Calculated properties

compound, case, functional, remark, minimum C-Ru distance [Å], mean Bader charge on solute C [e], mean Voronoi volume of the carbon solutes [Å3]
C at the asymmetric 86° grain boundary (8 -9 1 5)/(4 -3 -1 -15) in hcp Ru, "lowest arrangement found, 3.86 solute atoms per nm²", r2SCAN, the solute changed the boundary's structure, 2.01, -0.83, 10.5